Calculated properties

DFT-r2SCAN predicts that Ni5GeSb in P4/mmm has a closest Ni–Ge contact distance of 2.34 Å, a smallest nickel–nickel separation d_min of 2.59 Å and a closest Ni–Sb contact distance of 2.59 Å. DFT-r2SCAN predicts that LaMgAgAu in F-43m, No. 216 has a closest La–Ag contact distance of 3.11 Å, a closest La–Au contact distance of 3.11 Å and a closest Mg–Ag contact distance of 3.11 Å. r2SCAN+rVV10 predicts that C16H20Br4CdN6O8 in P-1 has a closest O–H contact distance of 0.97 Å, a closest C–H contact distance of 1.08 Å, a closest C–O contact distance of 1.25 Å, a closest C–N contact distance of 1.32 Å, a smallest carbon–carbon separation d_min of 1.39 Å and a closest C–Br contact distance of 1.89 Å. DFT-r2SCAN predicts that SrAuGa4 in Cmcm, No. 63 has a closest Au–Ga contact distance of 2.55 Å, a smallest gallium–gallium separation d_min of 2.69 Å and a closest Sr–Ga contact distance of 2.98 Å. r2SCAN+U gives Ac3AgCo2O9 in Cc a closest Co–O contact distance of 1.89 Å, a closest Ag–O contact distance of 2.12 Å and a closest Ac–O contact distance of 2.49 Å. DFT-r2SCAN predicts that Co3Si in Pmmn, No. 59 has a smallest cobalt–cobalt separation d_min of 2.42 Å and a closest Co–Si contact distance of 2.42 Å. r2SCAN+rVV10 predicts that AcHI in R-3m has a closest Ac–H contact distance of 2.52 Å and a closest Ac–I contact distance of 3.36 Å. DFT-r2SCAN gives V4FeRu in P4/mmm, No. 123 a closest V–Fe contact distance of 2.54 Å, a smallest vanadium–vanadium separation d_min of 2.57 Å and a closest V–Ru contact distance of 2.59 Å. r2SCAN+rVV10 predicts that SrPd2Bi2 in C2/m, No. 12 has a closest Pd–Bi contact distance of 2.72 Å and a closest Sr–Pd contact distance of 3.44 Å. r2SCAN+rVV10 gives CsPbAlTe3 in Cmcm, No. 63 a closest Al–Te contact distance of 2.59 Å, a closest Pb–Te contact distance of 3.17 Å and a closest Cs–Te contact distance of 3.85 Å. DFT-r2SCAN gives V12IrSn3 in Pmmm, No. 47 a smallest vanadium–vanadium separation d_min of 2.25 Å, a closest V–Ir contact distance of 2.64 Å and a closest V–Sn contact distance of 2.73 Å. DFT-r2SCAN gives Ba2Zn6In in P-3m1, No. 164 a smallest zinc–zinc separation d_min of 2.61 Å, a closest Zn–In contact distance of 2.98 Å and a closest Ba–Zn contact distance of 3.35 Å. r2SCAN+rVV10 predicts that Ba2SnTe5 in Pnma has a closest Sn–Te contact distance of 2.75 Å, a smallest tellurium–tellurium separation d_min of 2.82 Å and a closest Ba–Te contact distance of 3.59 Å. r2SCAN+rVV10 predicts that TlSbBr6 in C2/c, No. 15 has a closest Sb–Br contact distance of 2.57 Å and a closest Tl–Br contact distance of 3.41 Å. DFT-r2SCAN predicts that Ag4Al7 in P1, No. 1 has a closest Ag–Al contact distance of 2.76 Å and a smallest aluminum–aluminum separation d_min of 2.78 Å. DFT-r2SCAN predicts that Ca2PbPtO6 in P21/c, No. 14 has a closest Pt–O contact distance of 2.02 Å, a closest Pb–O contact distance of 2.18 Å and a closest Ca–O contact distance of 2.32 Å.